Simulation summary

Formula  Space group  Case  Method  Remark  Formation energy per atom [eV per atom]
Ru₂Cr  No. 62  -  rev-vdW-DF2  doubtful: it includes the strain energy of another functional's geometry  0.07
SnHg₂SiAs₄  No. 82  -  DFT-PBEsol  -  0.00
RhCuRu₄Ti₆  No. 139  -  SevenNet-0 (machine-learned potential)  -  -0.67
MgSrSi₄  No. 191  -  DFT (r2SCAN)  -  -0.06
YNiCu  Pmma  -  hybrid DFT (HSE06)  doubtful: it includes the strain energy of another functional's geometry  -0.30
V5Ga3  I-4m2  -  PET-OMAD-S (machine-learned potential)  -  -0.19
ordered WSe₀.₅Te₁.₅  No. 26  sheet, layer number N = 1  rVV10  -  0.02
GeSeTe  No. 156  sheet, layer number N = 1  rMS-RPBEl  doubtful: it includes the strain energy of another functional's geometry  0.00
Cu₅Pt₇  No. 99  -  LAK  doubtful: it includes the strain energy of another functional's geometry  -0.12
GaTa₄GeC₂  No. 187  -  DFT (r2SCAN)  -  -0.57
MnRu5  Amm2  -  DFT (r2SCAN)  doubtful: it includes the strain energy of another functional's geometry  0.10
Pd₂PtHf  No. 63  -  DFT (LDA)  doubtful: it includes the strain energy of another functional's geometry  -0.98